DFT results

| Compound | Space group | System | Method | Result |
|---|---|---|---|---|
| Sr4Cu3Pd | Pm | - | GGA-PBEsol | electronic density of states near the Fermi level (within about 0.4 eV) 0.577 states/eV per atom; energy relative to the composition-weighted average of SrCu and SrPd in their R-3m forms -36.14 meV/atom |
| Ba3Al2GeSi | Imm2 | - | r²SCAN | lattice constant a 4.333 Å; cell length b 5.151 Å; lattice parameter c 19.99 Å; volumetric mass density 4.218 g/cm3; average nearest-neighbor distance ⟨d_NN⟩ 2.985 Å; smallest interatomic separation 2.555 Å |
| Hf3Zr2S6Te4 | Cm | - | r²SCAN+D3(BJ) | atomic volume 26.3 Å³/atom |
| SrMgAg | Pnma | (001) slab, 8.8-Å-thick slab | vdW-DF-cx | surface energy 0.95 J/m^2 |
| W2B | I4/mcm | Sr substituting for W, 1 in 16 | HSE | electronic density of states near the Fermi level (within about 0.4 eV) 0.388 states/eV per atom |
| Ni4ZnAl3 | P4/mmm | gallium incorporated on the aluminum sublattice (Ga_{Al}) (site 1 of 2), 1 out of 12 | r²SCAN+SOC | electronic density of states near the Fermi level (within about 0.4 eV) 0.465 states/eV per atom |
| Hf3PtS8 | - | neutral vacant sulfur site (Va_{S}) (site 1 of 4) in a sheet, supercell of 36 atoms | vdW-DF2 | electron affinity χ 5.74 eV |
| CoCuInBi | Pmn2_1 | - | r²SCAN | electronic density of states near the Fermi level (within about 0.4 eV) 0.609 states/eV per atom; modulus of rigidity (Hill average) 39.79 GPa; Young's modulus (Voigt–Reuss–Hill average) 105.4 GPa; Voigt-Reuss-Hill Poisson ratio ν_VRH 0.324; v_L (polycrystal) 3.823 km/s; polycrystalline transverse sound velocity 1.951 km/s |